DFT results

Within HISS, GeS2 in I-42d (+1.2% biaxial strain in the (110) plane) is found to have a theoretical E$_g$^dir of 4.569 eV, an energy relative to the unstrained structure of 1.068 meV/atom and a direction-averaged in-plane stress σ$_{ip}$ (positive for tension) of 0.593 GPa.